Calculated properties

1. BeSe in F-43m, cleavage on the (111) plane, cut between atomic planes 2.24 Å apart, with Be outermost on one side and Se on the other: r2SCAN (remark: not checked against measurements) peak traction (in rigid separation) 18.8 GPa, opening at the peak traction 0.65 Å
2. cubic TaN in Fm-3m, #225, cleavage along the (111) plane, cut between atomic planes 1.27 Å apart, with Ta outermost on one side and N on the other: r2SCAN+rVV10 on r2SCAN geometries (remark: not checked against measurements; in r2SCAN the structure is unstable, or nearly so, even before it's strained) peak traction (in rigid separation, estimated at r2SCAN's peak opening) 44.6 GPa
3. rhombohedral GeTe in R3m, #160, cleavage along the (0001) plane, polar rhombohedral structure, cut between atomic planes 2.24 Å apart, with Ge outermost on one side and Te on the other: PBEsol on rescaled r2SCAN geometries (remark: not checked against measurements) peak traction (in rigid separation, estimated at r2SCAN's peak opening) 4.32 GPa
4. hexagonal GaN in P63mc, #186, brittle cleavage on a (10-10) plane containing an interstitial hydrogen layer, wurtzite structure, 12.09 H per nm² or 2 per primitive cell of the plane, neutral cell, cut between atomic planes 1.84 Å apart, with Ga and N outermost on both sides: r2SCAN+rVV10 on r2SCAN geometries (remark: not checked against measurements; the guests shear the closed cell, which makes the changes in the works too low; the guests' form in the crystal is probably only metastable) peak traction (in rigid separation, estimated at r2SCAN's peak opening) 11.7 GPa, relative change in the peak traction (from the pure crystal's, estimated at r2SCAN's peak opening) -69.6 %